Simulation summary

[HSE06] BeLi₂GeO₄ [P2₁/c]: calculated VBM–CBM gap = 6.48 eV
[PBE] LaSCl [Pnma]: calculated VBM–CBM gap = 2.72 eV
[r2SCAN+rVV10] BiBeBa₂N [Cmcm]: calculated VBM–CBM gap = 0.18 eV
[HSE06] Sc2CS [P63/mmc]: calculated VBM–CBM gap = 0.39 eV
[HSE06] NbI₃Br [C2/m]: calculated VBM–CBM gap = 1.46 eV
[r2SCAN] KSiBO₄ [Cm]: calculated VBM–CBM gap = 5.84 eV
[r2SCAN] double perovskite NbLuBa₂O₆: calculated VBM–CBM gap = 3.50 eV
[HSE06] AuAgS [C2/c]: calculated VBM–CBM gap = 0.98 eV
[r2SCAN] RuV₂TiP₄ [P2₁2₁2]: calculated VBM–CBM gap = 0.00 eV
[DD-RSH-CAM with spin-orbit coupling] chalcopyrite CdGeP₂: calculated VBM–CBM gap = 1.76 eV; vs observed: band gap 1.8 eV (0 K)
[G0W0 with spin-orbit coupling] CsAg3S2 [P-3m1]: calculated VBM–CBM gap = 3.16 eV
[r2SCAN+D4] NbTi₂SbTe₅ [Cm]: calculated VBM–CBM gap = 0.00 eV